With r²SCAN, we obtain for tetragonal FeNi<sub>2</sub>Rh<sub>5</sub> in I4/mmm an interband ε2 (0.5 eV) of 192, an interband ε2 (0.75 eV) of 109, an interband ε2 (1 eV) of 73, an interband ε2 (1.25 eV) of 53, an interband ε2 (1.5 eV) of 45 and an interband ε2 (2 eV) of 32.
Calculations on A-site-ordered perovskite HoCu3Mn4O12 with r2SCAN+U yield an interband ε2 (3 eV) of 6.0 and an interband ε2 (5 eV) of 6.2.
Calculations on orthorhombic ScRu<sub>2</sub>Al<sub>10</sub> in Cmcm with r²SCAN yield an interband ε2 (0.5 eV) of 46, an interband ε2 (0.75 eV) of 38, an interband ε2 (1 eV) of 38, an interband ε2 (1.25 eV) of 29, an interband ε2 (1.5 eV) of 29 and an interband ε2 (2 eV) of 29.
With r²SCAN, we obtain for orthorhombic La<sub>2</sub>PdSn<sub>4</sub> in Amm2 an interband ε2 (3 eV) of 15 and an interband ε2 (5 eV) of 9.3.
Calculations on hexagonal Zr<sub>6</sub>RhSn<sub>2</sub> in P-62m with r²SCAN yield an interband ε2 (0.5 eV) of 42, an interband ε2 (0.75 eV) of 31, an interband ε2 (1 eV) of 28, an interband ε2 (1.25 eV) of 28, an interband ε2 (1.5 eV) of 26 and an interband ε2 (2 eV) of 19.
With r²SCAN, we obtain for orthorhombic ScAgAl<sub>2</sub> in Pnma an interband ε2 (0.5 eV) of 50, an interband ε2 (0.75 eV) of 36, an interband ε2 (1 eV) of 41, an interband ε2 (1.25 eV) of 40, an interband ε2 (1.5 eV) of 37 and an interband ε2 (2 eV) of 30.
Calculations on tetragonal TiPt<sub>7</sub>Si<sub>2</sub> in I4/mmm with r²SCAN yield an interband ε2 (0.5 eV) of 24, an interband ε2 (0.75 eV) of 29, an interband ε2 (1 eV) of 28, an interband ε2 (1.25 eV) of 27, an interband ε2 (1.5 eV) of 35 and an interband ε2 (2 eV) of 36.
With r2SCAN+rVV10, we obtain for IrBi2 in P21/c an interband ε2 (3 eV) of 26 and an interband ε2 (5 eV) of 9.6.
Calculations on monoclinic Nd<sub>3</sub>Pt<sub>7</sub>Sb<sub>4</sub> in C2/m with r²SCAN yield an interband ε2 (3 eV) of 17 and an interband ε2 (5 eV) of 9.3.
With r²SCAN, we obtain for monoclinic Zr<sub>3</sub>Ga<sub>7</sub> in C2/m an interband ε2 (3 eV) of 20 and an interband ε2 (5 eV) of 12.
With r²SCAN, we obtain for rhombohedral CaHfAs<sub>2</sub> in R-3m an interband ε2 (0.5 eV) of 2.0, an interband ε2 (0.75 eV) of 0.38, an interband ε2 (1 eV) of 1.0, an interband ε2 (1.25 eV) of 16, an interband ε2 (1.5 eV) of 20 and an interband ε2 (2 eV) of 17.
With r²SCAN, we obtain for hexagonal Mg<sub>2</sub>AgAl<sub>3</sub> in P6<sub>3</sub>/mmc an interband ε2 (0.5 eV) of 114, an interband ε2 (0.75 eV) of 111, an interband ε2 (1 eV) of 69, an interband ε2 (1.25 eV) of 53, an interband ε2 (1.5 eV) of 43 and an interband ε2 (2 eV) of 28.
With r²SCAN, we obtain for rhombohedral Sr<sub>4</sub>Ag<sub>2</sub>Zn in R-3m an interband ε2 (0.5 eV) of 63, an interband ε2 (0.75 eV) of 58, an interband ε2 (1 eV) of 28, an interband ε2 (1.25 eV) of 17, an interband ε2 (1.5 eV) of 12 and an interband ε2 (2 eV) of 4.3.
Calculations on orthorhombic Sr<sub>2</sub>PtCu in Amm2 with r²SCAN yield an interband ε2 (3 eV) of 7.1 and an interband ε2 (5 eV) of 3.8.
Calculations on tetragonal HfNiIrGa in I-4m2 with r²SCAN yield an interband ε2 (0.5 eV) of 46, an interband ε2 (0.75 eV) of 36, an interband ε2 (1 eV) of 26, an interband ε2 (1.25 eV) of 24, an interband ε2 (1.5 eV) of 29 and an interband ε2 (2 eV) of 30.
Calculations on monoclinic Pd<sub>8</sub>PtAs<sub>2</sub> in C2/m with r²SCAN yield an interband ε2 (3 eV) of 12 and an interband ε2 (5 eV) of 5.8.
With r²SCAN, we obtain for CaIrSi in P4/nmm an interband ε2 (0.5 eV) of 8.4, an interband ε2 (0.75 eV) of 2.4, an interband ε2 (1 eV) of 6.5, an interband ε2 (1.25 eV) of 16, an interband ε2 (1.5 eV) of 25 and an interband ε2 (2 eV) of 14.
With r²SCAN, we obtain for tetragonal CaPd<sub>4</sub>In<sub>6</sub> in I-42m an interband ε2 (0.5 eV) of 61, an interband ε2 (0.75 eV) of 29, an interband ε2 (1 eV) of 19, an interband ε2 (1.25 eV) of 33, an interband ε2 (1.5 eV) of 24 and an interband ε2 (2 eV) of 20.
Calculations on rhombohedral LaPt<sub>5</sub>Sb in R-3 with r²SCAN yield an interband ε2 (3 eV) of 15 and an interband ε2 (5 eV) of 8.5.
Calculations on V3WRu2 in P4/mmm with r²SCAN yield an interband ε2 (0.5 eV) of 92, an interband ε2 (0.75 eV) of 86, an interband ε2 (1 eV) of 67, an interband ε2 (1.25 eV) of 50, an interband ε2 (1.5 eV) of 34 and an interband ε2 (2 eV) of 34.
With r²SCAN, we obtain for La2In3Sn in Pmm2 an interband ε2 (3 eV) of 16 and an interband ε2 (5 eV) of 8.3.
Calculations on La5Pd5Au2 in C2/m with r²SCAN yield an interband ε2 (3 eV) of 12 and an interband ε2 (5 eV) of 7.1.
With r²SCAN, we obtain for orthorhombic TaAl in Cmcm an interband ε2 (0.5 eV) of 25, an interband ε2 (0.75 eV) of 29, an interband ε2 (1 eV) of 30, an interband ε2 (1.25 eV) of 23, an interband ε2 (1.5 eV) of 24 and an interband ε2 (2 eV) of 25.
With r²SCAN, we obtain for quadruple perovskite SrCu<sub>3</sub>Ru<sub>4</sub>O<sub>12</sub> an interband ε2 (3 eV) of 5.3 and an interband ε2 (5 eV) of 5.6.